DFT results

Rb2Li2ZrTe4 (space group C222)
functional: LDA
electron effective mass: 0.87 electron masses

BSiAsN4 (space group R3)
functional: GGA-PBEsol
electron effective mass: 0.90 electron masses

CuS2Cl (space group C2221)
functional: rVV10
electron effective mass: 0.37 electron masses

Hf2ZrSe5S (space group Cm)
functional: mBEEF
remark: doubtful
electron effective mass: 0.56 electron masses

CsCdP (space group P-6m2)
functional: GGA-PBEsol
remark: doubtful: the gap is so narrow that the bands may be inverted
electron effective mass: 0.05 electron masses

Mg6ZnS2Se5 (space group R3m)
functional: GGA-PBEsol
electron effective mass: 0.18 electron masses

BaSrBi2B2S8 (space group Cm)
functional: GGA-PBEsol
remark: doubtful
electron effective mass: 0.51 electron masses

SrAgPO4 (space group Cmcm)
functional: r²SCAN
electron effective mass: 0.43 electron masses

MgCdHgSe3 (space group P3m1)
functional: GLLB-SC
electron effective mass: 0.08 electron masses

CaLa2O4 (space group Fd-3m)
functional: GGA-PBEsol
electron effective mass: 0.89 electron masses

Ba2Cu2HfSe3S2 (space group C2/m)
functional: r²SCAN
electron effective mass: 0.42 electron masses

Cd4ZnS5 (space group R3m)
functional: r²SCAN
electron effective mass: 0.16 electron masses

MgIn2GeN4 (space group I-42m)
functional: TM
electron effective mass: 0.11 electron masses

RbMgBi (space group P4/nmm)
functional: r²SCAN
electron effective mass: 0.10 electron masses

FrCu3S2 (space group P-3m1)
functional: TM
electron effective mass: 0.44 electron masses

Ac4AsPH4Br2 (space group C2/m)
functional: GGA-PBEsol
electron effective mass: 0.34 electron masses